First-principles data

| compound | symmetry | method | result |
|---|---|---|---|
| Rb2CuAuBr6 | C2/m | HSEsol | calculated E_gap 1.3 eV |
| ThBe2Ge2 | I4/mmm | r2SCAN meta-GGA | ΔEf -0.3 eV atom⁻¹ |
| CrMoO4 | Cmmm | r2SCAN+U fit to orders, Monte Carlo | TC from Jij fitted to energies of spin configurations 209 K |
| Ca2Pd2Bi | C2/c | r2SCAN meta-GGA | V/N 23 Å3/atom |